Calculated properties

| crystal | symmetry | system | theory | result |
|---|---|---|---|---|
| CuPdHf₄ | P4/mmm | (110) surface plane, 4.5 Å film | HSE | N(E) within ~0.2 eV of EF 0.875 states/eV per atom |
| GaNi₂Si | P4/mmm | Co-for-Ni substitution, 1 in 16 | r²SCAN | substitution energy E_sub 0.16 eV |